formula, space group, method, remark, result
CoGaSr, P4/nmm, MACE-MPA-0 (machine-learned potential), -, elastic constant C44 17.14 GPa; Poisson's ratio (Hill average) 0.174; longitudinal speed of sound in a polycrystal 2.892 km/s; transverse speed of sound in a polycrystal 1.816 km/s; elastic Debye temperature 206.8 K
ordered AlP0.6Sb0.4, R3m, PET-MAD-S 1.6 (machine-learned potential), -, elastic constant C44 34.20 GPa; Poisson's ratio (Hill average) 0.264; Vickers hardness (empirical estimate) 5.601 GPa; longitudinal speed of sound in a polycrystal 5.939 km/s; transverse speed of sound in a polycrystal 3.362 km/s; elastic Debye temperature 386.7 K
LaAg2Al3, P6/mmm, MACE-MPA-0 (machine-learned potential), -, elastic constant C44 49.35 GPa; Poisson's ratio (Hill average) 0.279; longitudinal speed of sound in a polycrystal 4.864 km/s; transverse speed of sound in a polycrystal 2.695 km/s; elastic Debye temperature 329.0 K
ZrAgZn2, Fm-3m, LDA, -, elastic constant C44 64.56 GPa; Poisson's ratio (Hill average) 0.337; longitudinal speed of sound in a polycrystal 4.748 km/s; transverse speed of sound in a polycrystal 2.356 km/s; elastic Debye temperature 314.1 K
Zn5Cu4, I4/mmm, MACE-MPA-0 (machine-learned potential), -, elastic constant C44 65.52 GPa; Poisson's ratio (Hill average) 0.357; longitudinal speed of sound in a polycrystal 4.187 km/s; transverse speed of sound in a polycrystal 1.974 km/s; elastic Debye temperature 280.2 K
IrNi3Pt5, P31m, PET-OMat-S (machine-learned potential), -, elastic constant C44 74.66 GPa; Poisson's ratio (Hill average) 0.327; longitudinal speed of sound in a polycrystal 4.458 km/s; transverse speed of sound in a polycrystal 2.261 km/s; elastic Debye temperature 312.3 K
Cu2PtTi, P4/mmm, SevenNet-l3i5 (machine-learned potential), -, elastic constant C44 44.71 GPa; Poisson's ratio (Hill average) 0.368
Ba2AuCu, R3m, PET-OMAD-S (machine-learned potential), -, elastic constant C44 0.96 GPa; Poisson's ratio (Hill average) 0.251; longitudinal speed of sound in a polycrystal 1.627 km/s; transverse speed of sound in a polycrystal 0.938 km/s; elastic Debye temperature 92.22 K
CsIrSe2, R3m, PET-OMat-S (machine-learned potential), -, elastic constant C44 22.58 GPa; Poisson's ratio (Hill average) 0.272; longitudinal speed of sound in a polycrystal 3.477 km/s; transverse speed of sound in a polycrystal 1.945 km/s; elastic Debye temperature 217.0 K
LaAuAs, P3m1, SevenNet-0 (machine-learned potential), doubtful, elastic constant C44 17.24 GPa; Poisson's ratio (Hill average) 0.399; longitudinal speed of sound in a polycrystal 3.528 km/s; transverse speed of sound in a polycrystal 1.448 km/s; elastic Debye temperature 168.7 K
N2VZr, P-6, PET-MAD-S 1.6 (machine-learned potential), -, elastic constant C44 125.4 GPa; Poisson's ratio (Hill average) 0.255; longitudinal speed of sound in a polycrystal 8.219 km/s; transverse speed of sound in a polycrystal 4.712 km/s; elastic Debye temperature 697.1 K
CdMgSe4Zn2, I-42m, PET-OMAD-S (machine-learned potential), -, elastic constant C44 27.31 GPa; highest zone-centre vibration of the computed cell 299.3 cm⁻¹; Poisson's ratio (Hill average) 0.336; longitudinal speed of sound in a polycrystal 4.083 km/s; transverse speed of sound in a polycrystal 2.031 km/s; elastic Debye temperature 233.2 K
As4Ga4InSb, R3m, PET-OMAD-S (machine-learned potential), -, elastic constant C44 25.84 GPa; Poisson's ratio (Hill average) 0.282; Vickers hardness (empirical estimate) 4.296 GPa; longitudinal speed of sound in a polycrystal 4.146 km/s; transverse speed of sound in a polycrystal 2.285 km/s; elastic Debye temperature 259.8 K
Co4CuSc5, P4/mmm, PET-OMat-S (machine-learned potential), -, elastic constant C44 50.55 GPa; Poisson's ratio (Hill average) 0.298; longitudinal speed of sound in a polycrystal 5.563 km/s; transverse speed of sound in a polycrystal 2.985 km/s; elastic Debye temperature 396.9 K
MgNbNi2, P4/mmm, HSE06, -, elastic constant C44 89.93 GPa; Poisson's ratio (Hill average) 0.307; longitudinal speed of sound in a polycrystal 5.505 km/s; transverse speed of sound in a polycrystal 2.902 km/s; elastic Debye temperature 403.5 K
CSi13, R3m, PET-OMat-S (machine-learned potential), -, elastic constant C44 57.44 GPa; Poisson's ratio (Hill average) 0.231; Vickers hardness (empirical estimate) 9.013 GPa; longitudinal speed of sound in a polycrystal 8.503 km/s; transverse speed of sound in a polycrystal 5.032 km/s; elastic Debye temperature 622.2 K